Crystal  Theory  Result
a Σ11(332) grain boundary in Cu with P in hole 1  PET-MAD (a learned potential)  segregation energy per defect -0.307 eV; interfacial energy of the grain boundary 0.605 J/m^2; excess volume 0.592 Å
Cu Σ5(210) GB with interstitial C (site 1) and substitutional S (large-volume site)  r2SCAN (relaxing)  segregation energy per defect -0.553 eV; interfacial energy of the grain boundary -0.236 J/m^2; excess volume 1.91 Å; area-specific resistance 0.8373 fΩ m²